a-Al<sub>0.9</sub>B<sub>0.1</sub>O<sub>0.6</sub>N<sub>0.6</sub> deposited on GaN was studied in r2SCAN with hybrid band edges (remark: a learned potential made the glass; this method failed a lab check: barrier for electrons), where its conduction band step from GaN to Al<sub>0.9</sub>B<sub>0.1</sub>O<sub>0.6</sub>N<sub>0.6</sub> equals 1.79 eV.

tetragonal InGaAs<sub>2</sub> (100) [zincblende (110)] covered by rock-salt NbN (100) was studied in r2SCAN+rVV10 with HSE06 band edges (remark: this method failed a lab check: a barrier's change between two metals on one substrate), where its electron Schottky barrier equals 0.186 eV and its hole Schottky barrier equals 0.373 eV.

hexagonal CoGa<sub>2</sub>Al<sub>6</sub> (P-62m) was studied in DFT-r2SCAN, where its theoretical energy band gap equals 0.00 eV.

Within r2SCAN+rVV10 with HSE06 band edges, Pnma GdGaO3(100) on F-43m InP(110) (remark: 4f levels left out) is found to have a valence band step from InP to GdGaO<sub>3</sub> of -2.47 eV and a conduction band step from InP to GdGaO<sub>3</sub> of 1.98 eV.

Within r2SCAN+rVV10 with HSE06 band edges, TiO<sub>2</sub> (110) (P4<sub>2</sub>/mnm) on an orthorhombic Zn<sub>2</sub>SnO<sub>4</sub> (001) [spinel (100)] substrate is found to have a valence band step from Zn<sub>2</sub>SnO<sub>4</sub> to TiO<sub>2</sub> of 0.399 eV and a conduction band step from Zn<sub>2</sub>SnO<sub>4</sub> to TiO<sub>2</sub> of 0.958 eV.

β-Al0.75In0.25GaO3/β-Al0.5In0.25Ga1.25O3 on β-Ga2O3(−201) was studied in a dielectric-dependent hybrid with spin–orbit coupling (remark: this method failed a lab check: barrier for holes), where its valence band step from β-Al<sub>0.5</sub>In<sub>0.25</sub>Ga<sub>1.25</sub>O<sub>3</sub> to β-Al<sub>0.75</sub>In<sub>0.25</sub>GaO<sub>3</sub> equals -0.103 eV.

Within r2SCAN+rVV10 with HSE06 band edges, a SnSe<sub>2</sub>/In2Se3-oct heterobilayer is found to have a conduction band step from In<sub>2</sub>Se<sub>3</sub>-oct to SnSe<sub>2</sub> of 0.321 eV.

Fddd TiSi2(010) on P212121 BeO2H2(001), fit 3 was studied in r2SCAN+rVV10, where its minimum distance across the interface d<sub>min</sub> equals 2.12 angstrom and its interface dipole potential equals 0.944 eV.

Within r2SCAN+rVV10 with HSE06 band edges, single-layer SnSe<sub>2</sub> in contact with Ca<sub>2</sub>N (remark: the sheet didn't stay whole; this method failed a lab check: a barrier's change between two contacts, against spectra) is found to have an electron Schottky barrier of -0.0215 eV and a hole Schottky barrier of 1.46 eV.

cubic GaP (110) on chalcopyrite CaGeN<sub>2</sub> (110), lattice match 2 was studied in r2SCAN+rVV10, where its interfacial work of separation equals 1.19 J m-2, its minimum distance across the interface d<sub>min</sub> equals 1.90 angstrom and its interface dipole potential equals 1.52 eV.

Within r2SCAN+rVV10, monoclinic NbSe<sub>3</sub> (001) on SiO<sub>2</sub> (001) (I-42d) is found to have a minimum distance across the interface d<sub>min</sub> of 2.03 angstrom and an interface dipole potential of -2.32 eV.

Ti3La on amorphous Al2O3 was studied in DFT-r2SCAN (remark: a learned potential made the glass), where its work function of the separated electrode equals 2.72 eV and its ideal work of separation with unrelaxed surfaces equals 3.09 J m-2.

Pm-3m SrTl(110) on Pnnm CrB4(101) was studied in r2SCAN+rVV10, where its interfacial work of separation equals 2.02 J m-2, its minimum distance across the interface d<sub>min</sub> equals 2.49 angstrom and its ΔΦ (SrTl relative to CrB<sub>4</sub>) equals -2.15 eV.

face-centered cubic Pt (111) on rhombohedral NiBr<sub>2</sub> (0001) was studied in r2SCAN+rVV10 (remark: this method failed a lab check: work of separation), where its interfacial work of separation equals 0.544 J m-2.

P63/mmc C(0001) on P312 SrGeTeO6(0001), fit 3 was studied in r2SCAN+rVV10, where its minimum distance across the interface d<sub>min</sub> equals 3.06 angstrom and its interface dipole potential equals 0.216 eV.

Within r2SCAN+rVV10, stannite-type Ag<sub>2</sub>ZnSnS<sub>4</sub> (001) on orthorhombic AlInN<sub>2</sub> (010) [wurtzite (10-10)] is found to have an interfacial work of separation of 1.06 J m-2, a minimum distance across the interface d<sub>min</sub> of 2.14 angstrom and an interface dipole potential of 0.0306 eV.

tetragonal Bi<sub>2</sub>OS<sub>2</sub> (001) on α-Li<sub>2</sub>O (111) was studied in r2SCAN+rVV10, where its interfacial work of separation equals 0.360 J m-2, its minimum distance across the interface d<sub>min</sub> equals 2.63 angstrom and its interface dipole potential equals 0.437 eV.

Fm-3m Li2S(110) on F-43m InP(110) was studied in r2SCAN+rVV10 with HSE06 band edges, where its valence band step from InP to Li<sub>2</sub>S equals -1.70 eV and its conduction band step from InP to Li<sub>2</sub>S equals 1.24 eV.

rhombohedral RbPrSe<sub>2</sub> (0001) on a monoclinic Ba<sub>2</sub>Bi<sub>2</sub>O<sub>5</sub> (10-1) substrate was studied in r2SCAN+rVV10 with HSE06 band edges (remark: 4f levels left out), where its valence band step from Ba<sub>2</sub>Bi<sub>2</sub>O<sub>5</sub> to RbPrSe<sub>2</sub> equals 0.884 eV and its conduction band step from Ba<sub>2</sub>Bi<sub>2</sub>O<sub>5</sub> to RbPrSe<sub>2</sub> equals 0.670 eV.

Within r2SCAN+rVV10, I4/mmm WSi2(110) on R3m InSe(0001) is found to have a minimum distance across the interface d<sub>min</sub> of 2.58 angstrom and an interface dipole potential of -0.177 eV.

cubic LaZn (110) on tetragonal PbTiO<sub>3</sub> (100) was studied in r2SCAN+rVV10, where its minimum distance across the interface d<sub>min</sub> equals 2.42 angstrom and its interface dipole potential equals -0.394 eV.

Within r2SCAN+rVV10, single-layer PdSe<sub>2</sub> in contact with HfTe<sub>2</sub> is found to have a work of separation without relaxation of 0.258 J m-2, an equilibrium interlayer distance d<sub>eq</sub> of 3.30 angstrom, a contact work function of 4.87 eV and a vacuum level with the sheet relative to that without it of 0.0555 eV.

Within r2SCAN with HSE06 band edges, YSi on BeTe(001) (remark: this method failed a lab check: a barrier's change between two contacts on one III–V crystal; this method failed a lab check: a barrier's change between two nitrides or other such compounds on Si or Ge) is found to have an electron Schottky barrier of 1.26 eV and a hole Schottky barrier of 1.15 eV.

Within r2SCAN+rVV10, trigonal Mg<sub>3</sub>Sb<sub>2</sub> (10-11) on tetragonal CuInSe<sub>2</sub> (110) is found to have an interfacial work of separation of 0.587 J m-2, a minimum distance across the interface d<sub>min</sub> of 2.51 angstrom and an interface dipole potential of -1.33 eV.

Within r2SCAN+rVV10, rhombohedral KPrS<sub>2</sub> (10-14) on cubic PbSe (100) is found to have an interfacial work of separation of 0.833 J m-2, a minimum distance across the interface d<sub>min</sub> of 2.89 angstrom and an interface dipole potential of -0.856 eV.

Within r2SCAN+rVV10 with HSE06 band edges, cubic SrN<sub>2</sub>O<sub>6</sub> (100) covered by hexagonal NiSb (10-10) (remark: this method failed a lab check: a barrier's change between two metals on one substrate) is found to have an electron Schottky barrier of 1.11 eV and a hole Schottky barrier of 4.67 eV.

rhombohedral BaGeF<sub>6</sub> (11-20) on a tetragonal CuGaS<sub>2</sub> (101) substrate was studied in r2SCAN+rVV10 with HSE06 band edges, where its valence band step from CuGaS<sub>2</sub> to BaGeF<sub>6</sub> equals -4.90 eV and its conduction band step from CuGaS<sub>2</sub> to BaGeF<sub>6</sub> equals 1.47 eV.

hexagonal Hf<sub>2</sub>Sn (P6<sub>3</sub>/mmc) was studied in DFT-r2SCAN, where its bulk elastic modulus equals 121 GPa.

hexagonal V<sub>2</sub>AlC (0001) on orthorhombic Ca<sub>2</sub>SiO<sub>4</sub> (010) was studied in r2SCAN+rVV10 (remark: this method failed a lab check: work of separation), where its interfacial work of separation equals 1.34 J m-2.

Within r2SCAN+rVV10 with HSE06 band edges, rhombohedral AlF<sub>3</sub> (0001) covered by tetragonal Mn<sub>2</sub>Au (110) (remark: this method failed a lab check: a barrier's change between two metals on one substrate) is found to have an electron Schottky barrier of 3.29 eV and a hole Schottky barrier of 7.45 eV.

Within r2SCAN+rVV10 with HSE06 band edges, orthorhombic Sr<sub>2</sub>Si (001) covered by α-Co<sub>2</sub>Si (101) (remark: this method failed a lab check: a barrier's change between two metals on one substrate) is found to have an electron Schottky barrier of 0.466 eV and a hole Schottky barrier of 0.326 eV.

Within r2SCAN+rVV10, tetragonal MgF<sub>2</sub> (101) on orthorhombic LaFeO<sub>3</sub> (110) is found to have an interfacial work of separation of 1.20 J m-2, a minimum distance across the interface d<sub>min</sub> of 1.97 angstrom and an interface dipole potential of 1.17 eV.